First-principles data

We ran r²SCAN on the CdGeP2 chalcopyrite (110) surface (P-terminated, with CdGe beneath) and found that its theoretical gap at face is 0.93 eV. We ran r²SCAN on the (010) surface of CaAl2O4 (space group P21/m) (ending in CaAl2O4 over CaAl2O4) and found that its theoretical gap at face is 4.70 eV. When the Sn2Zn2SbP3 (001) surface (space group C2, monoclinic) (terminated by a half-occupied layer of Sb, with Zn beneath) is calculated with r2SCAN+rVV10, the theoretical gap at face is 0.68 eV. We ran r²SCAN on the (011) surface of LaP7 (space group P21/c) (ending in half a plane of P over 2 P and LaP2) and found that its theoretical gap at face is 0.21 eV. We ran r²SCAN on the SrGeWO6 (11-20) surface (space group P312, trigonal) (terminated by a half-occupied layer of O, with a half-occupied layer of O and O beneath) and found that its theoretical gap at face is 2.25 eV. We ran r²SCAN on the AgZrO5As (100) surface (space group C2/c, monoclinic) (O-terminated, with O and AgZrOAs beneath) and found that its theoretical gap at face is 2.37 eV. When the (100) surface of C5H5CoN5O3 (space group P-1) (ending in half a plane of H over half a plane of N, C, H, C, half a plane of C, H, C, N, O, C, half a plane of N, half a plane of H and N) is calculated with r2SCAN+rVV10, the theoretical gap at face is 1.33 eV. When the (111) surface of BaSe2 (space group C2/c) (ending in Se over Ba, Se and Se) is calculated with r2SCAN+rVV10, the theoretical gap at face is 0.70 eV. We ran r²SCAN on the (101) surface of CaLa2O4 (space group Pnma) (ending in LaO over Ca) and found that its theoretical gap at face is 2.94 eV. We ran r2SCAN+rVV10 on the Sn2BF7 (100) surface (space group Pnma, orthorhombic) (terminated by 2 F, with SnB, F, 2 F, F and F beneath) and found that its theoretical gap at face is 4.72 eV. We ran r²SCAN on the Ga4HgAs4S (11-20) surface (space group R3m, rhombohedral) (Ga4HgAs4S-terminated, with Ga4HgAs4S beneath) and found that its theoretical gap at face is 0.68 eV. We ran r²SCAN on the triclinic WO3 (001) surface (O-terminated, with WO2 beneath) and found that its theoretical gap at face is 1.39 eV. We ran r2SCAN+U on the BaMnC2O6 (10-14) surface (space group R-3, rhombohedral) (O-terminated, with O and O beneath) and found that its theoretical gap at face is 4.12 eV. When the Ba3IrC3N3 (11-20) surface (space group P6_3/m, hexagonal) (terminated by N (out of BaN), with Ba, N, C, Ba (out of BaN) and BaCN beneath) is calculated with r²SCAN, the theoretical gap at face is 0.69 eV. When the GeV2O4F2 (010) surface (space group Pnma, orthorhombic) (F-terminated, with VO beneath) is calculated with r2SCAN+U, the theoretical gap at face is 0.84 eV. When the Bi2BaO6 (10-11) surface (space group P-31m, trigonal) (O-terminated, with O and Bi beneath) is calculated with r²SCAN, the theoretical gap at face is 1.42 eV.